First-principles data

HfSn2PtS8 (space group C2/m) was studied in hybrid DFT (HSE06), where its E_f equals -0.72 eV per atom.
Gd2B (space group R-3m) was studied in PET-OMat-S (machine-learned potential), where its min. optical phonon freq. at Γ (imag. as negative) equals 84.89 1/cm.
Within hybrid DFT (HSE06), SrAg2PbCl6 (space group R-3) is found to have an atomic volume of 30.1 Å3/atom.
Within LAK, ordered In0.5Ga0.5 (space group Cmcm) is found to have a density of electronic states g(E) within roughly 0.2 eV on either side of the Fermi level of 0.380 states/eV per atom and an average Fermi velocity of 12.31 10⁵ m/s.
ordered Ga1.5Al0.5Se0.5Te1.5S (space group Cm) was studied in DFT (PBEsol), where its atomic volume equals 26.6 Å3/atom.
Experiment gives ZnSe (F-43m) a band gap of 2.7 eV (p-type). zinc-blende ZnSe (uniaxial strain ε = -1.5% along [001]) was studied in hybrid DFT (HSE06), where its computed band-gap energy equals 2.39 eV.
In4BP5 (space group R3m) (at the lattice parameters of Ga4BP5) was studied in DFT (r2SCAN), where its min. optical phonon freq. at Γ (imag. as negative) equals -42.47 1/cm.
ScPtRhZn (space group I-4m2) was studied in hybrid DFT (HSE06), where its density of electronic states g(E) within roughly 0.2 eV on either side of the Fermi level equals 0.301 states/eV per atom and its average Fermi velocity equals 4.937 10⁵ m/s.
Within WC, CaZrN2 (space group R-3m) (P = 4 GPa) is found to have a min. optical phonon freq. at Γ (imag. as negative) of 164.0 1/cm.
YAlF6 (space group Fm-3m) ((001) plane strained biaxially by +3%) was studied in hybrid DFT (HSE06), where its computed band-gap energy equals 9.22 eV.
Within CAM-B3LYP, Sc4La3BiO12 (space group P1) ((001) plane strained biaxially by +2%) is found to have a computed band-gap energy of 7.67 eV.
Within HSE06+D3(BJ), HfPtS3Te (space group P3m1) is found to have an E_f of -1.13 eV per atom.